Simulation summary

Compound & Space group & Case & Method & Result \\
\hline
magnesium chromate & Cmcm & partner: Ag(111), face: (1 1 2) & r²SCAN+rVV10 & work of adhesion to Ag(111) (r2SCAN+rVV10) 0.67 J m-2; ratio of work of adhesion to work of cohesion for the interface with Ag(111) (DFT, r2SCAN+rVV10) 0.28; interfacial energy γ with the silver (111) surface calculated using r2SCAN+rVV10 1.21 J m-2 \\
CuCdAlTe$_{3}$ & Cm & - & r²SCAN+rVV10 & work of adhesion to Ag(111) (r2SCAN+rVV10) 0.95 J m-2; ratio of work of adhesion to work of cohesion for the interface with Ag(111) (DFT, r2SCAN+rVV10) 0.40 \\